DFT results

ordered Al0.25In0.75P0.5As0.5 (Pm, no. 6) | HSE06 (remark: doubtful: it includes the strain energy of another functional's geometry) | energy of mixing from In2PAs and Al2PAs in the R3m structure 22.39 meV/atom